Simulation summary

Crystal; Symmetry; Functional; Result
Cr3Ru; P4/mmm; r2SCAN meta-GGA; "relative change in magnetic moment per unit volumetric strain, (dM/M)/(dV/V) 3.17; K 115 GPa"
Rb2CrO4; Pnma; r2SCAN meta-GGA; "hole effective mass along the a axis 7.0 m₀; hole effective mass along the b axis 12 m₀; effective mass of holes in the c direction 18 m₀"
Ti2Mn12P7; P-6; r2SCAN meta-GGA; "stiffness coefficient c11 234 GPa; stiffness coefficient c12 53.1 GPa; stiffness coefficient c13 81.4 GPa; stiffness coefficient c33 201 GPa; stiffness coefficient c44 105 GPa"
Zr2Te3; C2/m; r²SCAN+rVV10; "average Bader charge of Zr 1.55 e; average Bader charge of Te -1.04 e"
Mn3Pd3Pt2; Cmmm; r2SCAN meta-GGA; "product of resistivity and electron mean free path along the least favourable axis 17.5 ×10⁻¹⁶ Ω m²; spin polarization of the current 25 %"
Hf2CuAu; P4mm; r2SCAN meta-GGA; "interband imaginary permittivity ε″ at 0.5 eV 11; interband imaginary permittivity ε″ at 0.75 eV 8.5; interband imaginary permittivity ε″ at 1 eV 15; interband imaginary permittivity ε″ at 1.25 eV 20; interband imaginary permittivity ε″ at 1.5 eV 17; interband imaginary permittivity ε″ at 2 eV 20"
C10H8AgClN2; C2/c; r²SCAN+rVV10; CBM effective mass 11.00 m₀
Sr6Zn2Bi; Immm; r2SCAN meta-GGA; "Bader volume averaged over Sr sites 30.6 Å^3; Bader volume averaged over Zn sites 47.4 Å^3; Bader volume averaged over Bi sites 69.4 Å^3"